First-principles data

GaSF (R3m), isolated sheet, 3L
functional: rVV10
remark: doubtful
work function Φ: 3.44 eV

CaGa₄O₇ (C2/c), Ge(O) (site 1 of 4), on 1 of 14 sublattice sites
functional: PBEsol
substitutional energy: 6.55 eV